tetragonal K₂HgSiSe₄ (space group I-42m), under uniaxial strain of -1.2% in the [001] direction | mBJ | theoretical band-gap energy 2.57 eV
AlSb (aluminum antimonide), -3% axial strain along [111] at fixed cross-section | LDA | theoretical band-gap energy 0.84 eV [experiment: unstrained AlSb (F-43m): band gap 1.6 eV (300 K)]
orthorhombic Zn₂SbTe (space group Amm2), using the Cu₂SbTe cell parameters | r²SCAN | theoretical band-gap energy 0.00 eV
LaSeCl (space group Pmmn) | DD-RSH-CAM | theoretical band-gap energy 3.83 eV
tetragonal KAuSe₂ (potassium gold selenide) (space group P4/mbm), (100) biaxial strain, ε = -1% | r²SCAN | theoretical band-gap energy 1.05 eV
CsRb2YI6 (space group R3) | rev-vdW-DF2 | theoretical band-gap energy 3.48 eV
tetragonal CaMgAg₄Se₈ (calcium magnesium silver selenide) (space group I-4) | HSE06 | theoretical band-gap energy 0.00 eV
rhombohedral PdPtCl₆ (palladium platinum chloride) (space group R-3) | PBEsol | theoretical band-gap energy 0.00 eV
cubic Li-Nb-Pt-Zn compound LiNbPtZn (space group F-43m) | evGW0@PBEsol | theoretical band-gap energy 0.91 eV
cubic Mg-Sc-Cu compound MgScCu₄ (space group F-43m), under uniaxial strain of -1% in the [111] direction | r²SCAN | theoretical band-gap energy 0.00 eV
monoclinic Hf₂TaV₃C₄ (hafnium tantalum vanadium carbide) (space group C2) | PBEsol (remark: doubtful: it relaxed to a cell whose proportions differ from the given one's by over 8%) | theoretical band-gap energy 0.00 eV
triclinic AuGaSe₂ (gold gallium selenide) (space group P1) | sX-LDA | theoretical band-gap energy 1.09 eV